Calculated properties

We ran DFT-PBEsol on diamond cubic Si [Fd-3m, cubic] (remark: without LO-TO splitting) and found that its highest optical phonon frequency at Γ is 508 cm-1. When it is measured, the highest zone-centre phonon is 520 cm⁻¹ (Raman scattering).
We ran DFT-PBE on In6P5As [P3m1] and found that its volume is 26.9 Å³ per atom.
When ScN [P63mc] (on the lattice of InN) is calculated with DFT (LDA), the calculated energy gap is 2.73 eV. As measured, unstrained ScN (Fm-3m) has a band gap of 0.9 eV.
When orthorhombic Ti3MoSi3Ge [Pmm2, orthorhombic] (+1.2% biaxial strain in the (001) plane) is calculated with DFT-PBEsol, the volume is 14.7 Å³ per atom.